Task: estimate the rev-vdW-DF2 result for an adlayer of CuCp on Al-terminated θ-CuAl2(001) (1.46 nm² cell).
Answer: Φ(θ = 4.8 nm⁻²) 4.80 eV, q_Bader per adsorbate (average, 4.8 nm⁻²) -0.86 e, Φ(θ = 5.5 nm⁻²) 4.91 eV and q_Bader per adsorbate (average, 5.5 nm⁻²) -0.78 e

Task: estimate the transition-state theory on optB88-vdW//r²SCAN+rVV10 (no better than guessing on published processes) result for the initial uptake of isopropoxodimethylaluminium with no inhibitor on bare Cu(111) versus amorphous Si3N4 with 4.3 NH2 and 4.3 NH per nm² (precursor at 10 Pa) (remark: r2SCAN+rVV10 missed its lab check on sticking probabilities; first steps on ideal surfaces, not a film's selectivity; one patch of a glass that a learned potential made; the slab has a lower form; this approach missed its lab check on selectivity; uptake on Cu(111) may be too high).
Answer: base-10 logarithm of the uptake rate on Cu(111) relative to Si3N4 at 150 °C -0.1 and base-10 logarithm of the uptake rate on Cu(111) relative to Si3N4 at 250 °C -0.6

Q: What does rev-vdW-DF2 give for AlCl2(ads) → AlCl(ads) + Cl(ads) on the Mo(111) surface (remark: this method missed its lab check)?
A: The energy barrier for the surface reaction from the adsorbed initial state is 0.16 eV.

Task: estimate the r²SCAN-D4/SMD//B3LYP-D4 with 12 explicit outer waters result for the aqueous equilibrium [SiO2(OH)2]²⁻ + C6H5NO2 ⇌ [SiO2(C6H4NO2)(OH)]²⁻ + H2O (ligand, in any protonation state: picolinate) (remark: not checked against measurements, and ωB97M-V/SMD's mean absolute error on binding constants is 1.8 log units).
Answer: logarithm of the equilibrium constant (log_10 K) at 25 °C -10.9

Task: estimate the r²SCAN on HSE06 geometries result for Mn on Si's site in 4H-SiC (P63mc) (4H polytype, charge -2, spin 5/2, on the hexagonal site of Si, about C3v symmetry, nucleus: C with 3 Si at 1.81 to 1.82 Å and 1 Mn at 2.07 Å, 2.07 Å from the atom with the most spin, mean of 3 alike).
Answer: net spin within the atom's Voronoi cell 0.059 electrons

Task: estimate the r²SCAN-D4/SMD//B3LYP-D4 result for aqueous Si-O scission with HF2⁻ as the etching species (Si(OH)F2-OSiH3 cluster for SiO2) (no further explicit waters, etchant at 1 mol/L, associative path) (remark: this method missed its lab check; with so few waters the separated reactants lie too high, so the etchant seems too reactive).
Answer: Gibbs free energy of association of the separated reactants into the reactant complex at 25 °C -10.9 kJ/mol, first transition-state free energy referenced to the reactants at infinite separation (silicon–fluorine bond formation, 25 °C) 1.5 kJ/mol, free energy of the adduct intermediate relative to the isolated reactants at 25 °C -25.2 kJ/mol, Gibbs free energy ΔG at 25 °C of the second transition state, in which the Si–O bond breaks and H is transferred, referenced to infinitely separated reactants 15.3 kJ/mol and free energy of the product complex with respect to the isolated reactants at 25 °C -40.7 kJ/mol

Task: estimate the r²SCAN+rVV10 result for brittle cleavage parallel to the (10-10) crystallographic plane of carbon (P6_3/mmc, No. 194) (graphite-like lattice) (remark: this method missed its lab check; may depend on the slab's thickness; r2SCAN probably overstates the clean faces' magnetism; leaves out plastic flow and lattice trapping).
Answer: lowest mode-I Griffith critical stress intensity KG among all crack-front directions 0.95 MPa m^0.5 and mode I critical stress intensity factor from the Griffith criterion, maximized over crack-front directions 2.64 MPa m^0.5

Task: estimate the PBEsol result for the band of the O-H stretch of hydrogen-bonded OH bonded to Si (the lower in wavenumber of 2 such; one mode per cell) on amorphous SiO2 surface carrying 4.1 × 10¹⁴ OH/cm² (1.5 nm² surface cell) (remark: such values missed their lab check in r2SCAN+rVV10; one small patch, and a learned potential made the glass).
Answer: wave number (harmonic) 3168 1/cm

Q: What does harmonic transition-state theory on r²SCAN+rVV10//rev-vdW-DF2 give for the reaction TiCpCl3* + H* → TiCl3* + CpH* on Al-terminated γ-TiAl(110) (remark: the same calculation in rev-vdW-DF2 missed its lab check on barriers; the energy of spin polarization is rev-vdW-DF2's; the path may rise further; only an estimate, as no saddle converged; the slab's lower magnetic state isn't used)?
A: The log10 of the forward rate constant in s⁻¹ at 200 °C, per site at unit coverages is 2.2, the log10 of the forward rate constant in s⁻¹ at 300 °C, per site at unit coverages is 3.9, the log10 of the forward rate constant in s⁻¹ at 400 °C, per site at unit coverages is 5.1 and the log10 of the backward rate constant in site⁻¹ s⁻¹ at 300 °C and unit coverages is 7.4.

Task: estimate the rev-vdW-DF2 on r²SCAN+rVV10 geometries result for one HF molecule in trigonally bonded (sp²) a-BN (remark: not checked against measurements; the glass is a bond-switching model; for the intact gas, which may also react with the glass).
Answer: solution energy at the most stable site (relative to the free gas, negative if bound, median of 5 cells) -0.60 eV

Task: estimate the RPBE//r²SCAN+rVV10 result for the etch step Cl(g) → Cl (on the site's own Si), with the surface's Si-Si and Si-Si (the named bond) parted (the first reaction of Cl• near the Si-Si back bond of (*Si)2SiCl2; once the site has reacted with 1 Cl2) on Cl-terminated Si(111) with one Cl per top-layer Si atom (1.15 nm² supercell) (remark: r2SCAN+rVV10 missed its lab check on barriers; an adsorbed atom starts beneath the surface; another bond may react more easily; includes the strain of a crowded layer; its electronic state is in doubt; semilocal DFT tends to lower or remove radicals' barriers).
Answer: transition-state energy relative to the final state, ETS − EFS 3.21 eV

Q: What does PBEsol ΔSCF on r²SCAN+rVV10 geometries give for a C atom (bonded to 2 H, C and N; one of 2 alike) of intact adsorbed trimethyl(pyrrolidino)silane on amorphous Al2O3 with 7.2 OH per nm² (coverage 0.90 per nm²) (remark: its lab check passed, but had no case like this; one small patch, and a learned potential made the glass; the surface is metastable, as it has a lower form; a bond of the surface opens)?
A: The C 1s XPS peak position on a binding-energy scale zeroed at the adsorbate-free surface's vacuum level and calibrated with one measured line is 291.06 eV.

Q: What does LAK on r²SCAN geometries give for an O atom (bonded to 1 In and 2 Ga at 1.86 to 2.05 Å) in a-InGaZnO (In:Ga:Zn = 2:1:1) (pristine structure from quench run 7) (remark: such values missed their lab check; a learned potential made the glass)?
A: The nuclear quadrupole coupling constant C_Q of ¹⁷O is 6.07 MHz.

Q: What does r²SCAN+rVV10 give for monoclinic (P21/c) HfO2 with Cr on 18.8% of the cation sites and compensating vacancies on 4.69% of the O sites (stress-free, one quasi-random Hf26Cr6O61 cell)?
A: The ⟨ε^S⟩, static relative permittivity is 16.7, the lowest principal clamped static permittivity ε^S is 14.4, the ε2^S (static, ε1^S ≤ ε2^S ≤ ε3^S, principal values) is 17.5 and the largest eigenvalue of the static dielectric tensor at fixed strain is 18.3.

Q: What does LDA give for vacancy-compensated Nd-doped Pca2₁ HfO2, Nd on 12.5% of cation sites and vacancies on 3.12% of O sites (stress-free, Hf28Nd4O62 SQS supercell, one configuration) (remark: not checked against measurements; the polar phase is strongly distorted)?
A: The cell length a is 5.168 angstrom, the cell parameter b is 5.050 angstrom and the unit-cell dimension along the c axis is 5.093 angstrom.

Q: What does r2SCAN give for an In atom (neighbours O at 2.04, 2.13, 2.13, 2.16 and 2.20 Å; nearest metal Ga at 3.20 Å; 3.71 Å from the defect) at interstitial H (charge +1; as a hydroxyl; nearest metals In at 2.6 Å, In at 2.7 Å, In at 2.8 Å, Ga at 2.9 Å and In at 3.5 Å) in amorphous ternary oxide containing indium and gallium in a mole ratio of 3 to 1 (remark: such values missed their lab check, which had only other elements; a learned potential made the glass)?
A: The ¹¹⁵In NMR quadrupolar coupling parameter C_Q is 55 MHz and the electric field gradient asymmetry parameter is 0.70.